Simulation summary

aqueous Zr-O scission with H3PO4 as the etching species (ZrF3-OZr(OH)3 cluster for ZrO2) (3 further explicit waters, etchant at 1 mol/L, a second alternative to the lowest path found, a path on which the metal first binds the new group) was studied in ωB97M-V/SMD//B3LYP-D4 (remark: this method missed its lab check; the metal has fewer neighbors than in many solids, so may react far more easily than its film; the metal may hold too few waters; ωB97M-V's barriers on metals are below measured ones; forms with a further bridge, which can be much lower, were left out), where its Gibbs energy barrier at 25 °C (largest rise from the reactants or any minimum reached first) equals 49.3 kJ/mol. Within ωB97M-V/C-PCM//B3LYP-D4, Ge–Ge bond rupture on OH⁻ attack in aqueous medium (germanium represented by the cluster Ge(GeH3)(OH)2–GeH3) (6 further explicit waters, etchant at 1 mol/L, associative path) (remark: this method missed its lab check; ωB97M-V's barriers for Ge and SiGe are far above those from measured etch rates) is found to have a Gibbs energy barrier at 25 °C (largest rise from the reactants or any minimum reached first) of 59.5 kJ/mol and a log10 of the Eyring rate per bond in s⁻¹ (25 °C, 1 mol/L of etchant) of 2.4. aqueous HF–HCl etching of the Si-O bond of Si(OH)2-O in the ring cluster Si(OH)2O(SiH2O) (model of strained SiO2) (3 further explicit waters, etchant at 1 mol/L, its parts already together, associative path) was studied in PBE0-D3(BJ)/SMD//B3LYP-D4 (remark: this method missed its lab check), where its Gibbs energy barrier at 25 °C (largest rise from the reactants or any minimum reached first) equals 29.3 kJ/mol and its log10 of the Eyring rate per bond in s⁻¹ (25 °C, 1 mol/L of preassociated etchant) equals 7.7. Si-Si scission by HF2⁻(aq) (Si model cluster: Si(SiH3)F2-SiH3) (no further explicit waters, etchant at 1 mol/L, associative path) was studied in LC-ωPBE-D3(BJ)/SMD//B3LYP-D4 (remark: this method missed its lab check; with so few waters the barrier may be far off), where its Gibbs energy barrier at 25 °C (largest rise from the reactants or any minimum reached first) equals 73.7 kJ/mol and its log10 of the Eyring rate per bond in s⁻¹ (25 °C, 1 mol/L of etchant) equals -0.1.